crystal & symmetry & system & functional & remark & ΔE_f [eV] \\
\hline
cubic Fe4MoHf & F-43m & neutral molybdenum antisite on the hafnium site, 24-atom simulation cell, with respect to the elemental phases & MS0 & doubtful & 0.67 \\